2H-tungsten(IV) selenide (P6₃/mmc, No. 194), vacant tungsten site neighboring oxygen on the selenium site, 2H polytype, at the measured lattice, charge -3, Cs symmetry, local vibrational mode: the 3rd highest of 4 by r2SCAN (remark: may lie within the host's longitudinal optical band) => mode kinetic energy fraction on the defect O 0.85, kinetic energy fraction of the mode localized on the larger contributor of the 2 W neighbors at 1.95 Å from the defect O 0.03, fraction of the mode's kinetic energy on a W atom 1.95 Å from the defect's O atom (smaller fraction of 2 such atoms) 0.03, vibration angle of the defect's O atom with respect to the c-axis 54 deg
Ru (P63/mmc), Ti-S pair (Ti on Ru's site and S on Ru's site), 96-site supercell, 3.75 Å apart, on lattice sites 4.27 Å apart, sharing 3 host neighbours by r2SCAN => shortest S-Ru interatomic distance 2.29 Å, S off-site displacement 0.52 Å
clean rutile TiO₂(110), ordered monolayer of the sulfonic acid C8H18O3S (R-SO3H → RSO3* + H*, R = octyl, H* on a surface anion), grafting density 3.49 molecules/nm², 2 per simulation cell by optB88-vdW on rev-vdW-DF2 geometries (remark: not checked against measurements; sensitive to the slab's thickness) => energy change per molecule on reaction of the gas with the uncoated surface (negative if energy is released) -2.91 eV
initially bare Si(111), with adatoms and rest atoms (2×2), after adsorbing 7.8 Cl per nm², reaction HCl(g) → Cl(surface) + 1/2 H2(g), 1.53 nm² cell by rev-vdW-DF2//r²SCAN+rVV10 (remark: r2SCAN+rVV10 missed its lab check on metals; a rebuilt layer, which a real surface needn't reach) => coverage-averaged reaction energy, 0 → this coverage -1.64 eV